Calculated properties

With HSE06 on r2SCAN geometries, we obtain for an In atom (bonded to 5 O; 3.92 Å from the defect) at an O vacancy holding two H (charge 0; as two H on metals; the missing O was bonded to 2 In and 1 Ga; nearest metals In at 2.0 Å, Ga at 2.0 Å, In at 2.9 Å, Ga at 3.6 Å and Ga at 3.9 Å) in a-InGaZnO₄ (remark: such values missed their lab check, which had only other elements; a learned potential made the glass; includes a lasting rearrangement of the glass) a ¹¹⁵In C_Q of -155 MHz.